Computed values

compound & symmetry & system & method & remark & result \\
\hline
ThNCl & P4/nmm & (100) surface, 12.1 Å film & optPBE-vdW & - & EA 2.4 eV \\
Al3AsSb2 & No. 119 & - & GGA-PBEsol & - & elastic constant C13 44.27 GPa; elastic constant C33 86.48 GPa; elastic constant C44 39.98 GPa; Voigt-Reuss-Hill Poisson ratio ν_VRH 0.272; empirically estimated Vickers hardness 4.768 GPa; v_L (polycrystal) 4.960 km/s \\
WPd12Sn3 & No. 123 & - & r²SCAN & - & DOS within ~0.4 eV of E_F 0.499 states/eV per atom \\
Mn5Si3-type Y5Si3 & - & Re atom occupying a Si lattice site, 1/12 substitution & r²SCAN & - & DOS within ~0.4 eV of E_F 0.582 states/eV per atom \\
Z-phase TaCrN & P4/nmm & - & GGA-PBEsol & without LO-TO splitting & highest Γ-point phonon frequency 591 cm^-1 \\
chrome carbide & No. 167 & W atom occupying a Cr lattice site, 1/24 substitution & PET-OMat-S (machine-learned potential) & - & substitution energy E_sub 0.3 eV \\
CsIBr & Cm & - & HSE & - & mean nearest-neighbour (NN) separation for bromine 2.735 angstrom; mean nearest-neighbour (NN) separation for iodine 3.126 angstrom \\
La2Te5 & P21/m & Se substituting for Te (site 5 of 5), 1 in 20 & r²SCAN+D3(BJ) & - & a 4.448 angstrom; lattice constant b 4.432 angstrom; average nearest-neighbor distance at the 6-coordinate dopant site 3.169 angstrom; per-atom volume change ΔV/V_0 -0.892 % \\
La2Sb & P4/nmm & (101) surface, 16.4 Å film & r²SCAN & - & E_vac − E_F 2.5 eV \\
ordered Ge0.75Si0.25 & No. 143 & neutral Si vacancy (site 3 of 3), 72-site supercell, μ_Ge at the Ge-rich limit & HSE & doubtful: it includes the strain energy of another functional's geometry & E_form 3.1 eV \\
PrTeCl & No. 129 & - & mBEEF & - & largest atomic spin magnetic moment 2.046 μB \\
PtCu3 & Pm-3m & - & rMS-RPBEl & - & DOS within ~0.4 eV of E_F 0.513 states/eV per atom \\
KNaPtAs2 & No. 63 & - & MACE-MPA-0 (machine-learned potential) & - & heat of formation -0.5 eV/atom \\
BaAgAuS2 & No. 12 & neutral Au vacancy, calculated in a cell of 30 atoms & r²SCAN & - & average outward relaxation of the first-neighbor shell around the defect 0.074 angstrom; maximum change in position of a host atom 0.238 angstrom \\
Co2ZnAl3 & No. 123 & - & MVS & - & DOS within ~0.2 eV of E_F 0.254 states/eV per atom; spin polarisation in the vicinity of the Fermi level 35.89 %; largest atomic spin magnetic moment 0.765 μB \\
MnPtNi2N & No. 123 & Fe atom occupying a Mn lattice site, 1/8 substitution & HSE & - & total spin magnetic moment of the cell 13.26 μB; largest atomic spin magnetic moment 3.567 μB \\
MoRh2 & No. 63 & neutral Mo vacancy, calculated in a cell of 36 atoms & r²SCAN & - & DOS within ~0.4 eV of E_F 0.878 states/eV per atom \\
Ta2Fe3Co & - & (10-10) film, about 12 Å thick (on the ordered crystal's own axes), with Mo for the outermost Fe & HSE & doubtful & E_vac − E_F 4.2 eV \\
La2ScRh4Ge3 & No. 21 & - & r²SCAN & - & a 5.928 angstrom; lattice constant b 5.930 angstrom; lattice constant c 10.87 angstrom \\
copper(I) iodide & - & neutral I vacancy in a sheet, 36-site supercell, μ_I at the I-rich limit & PET-OMat-S (machine-learned potential) & - & E_form 2.0 eV \\
TiHf2TaSe8 & No. 12 & Sb atom occupying a Se lattice site (next to 1 Hf and 2 Ta), 1/24 substitution & LDA & - & DOS within ~0.4 eV of E_F 0.371 states/eV per atom \\
Pb4Se3Te & P4/mmm & (110) surface, 9.3 Å film & HSE & - & calculated minimum direct band gap 1.095 eV \\
SnGeSSe3 & Cm & sheet, 2 layers & PBEsol+D3(BJ) & doubtful & valence band maximum below the vacuum level 5.7 eV \\
BaH2SiP4O14 & No. 2 & N atom occupying an O lattice site (site 5 of 7), 3.57% N doping & PBEsol+SOC & - & total spin magnetic moment of the cell 1 μB; largest atomic spin magnetic moment 0.555 μB; maximum absolute site-resolved orbital moment m_orb 0.000 μB \\